Simulation summary

MgTi2Au3 in P4/mmm by r2SCAN+D3(BJ) -> volume 16.8 A^3/atom
HfTiSe2Te2 in P3m1, -1% biaxial strain in the (0001) plane by rVV10 -> electronic DOS in a window of about ±0.2 eV centered on the Fermi energy 0.353 states/eV per atom, energy relative to the unstrained structure 1.505 meV atom⁻¹, ⟨σ_∥⟩ (tension positive) -0.924 GPa